DFT results

| formula | case | theory | remark | shortest distance from La to F [Å] | mean change in the bond vectors far from the dopants [Å] |
|---|---|---|---|---|---|
| freestanding (101)-oriented tetragonal ZrO₂ (P42/nmc) thin film with a thickness of 6 cation layers | indexed on a 3.6 × 3.6 × 5.2 Å cell, bare, doped with 1 La for Zr and 1 F for O per 45 Å² cell, dopants in the outermost cation layer | r2SCAN+rVV10 | not checked against measurements | 3.65 | 0.01 |